PbTiO₃ in R3̄c
functional: LAK
onset of strong absorption (10 per μm): 3.205 eV
reflectance at 589 nm: 23.09 %
refractive index at 589 nm: 2.850
extinction coefficient at 589 nm: 0.000
refractive index at 193 nm: 2.241
extinction coefficient at 193 nm: 1.729
expt.: PbTiO3 (tetragonal, P4mm): refractive index 2.75 (at 589 nm)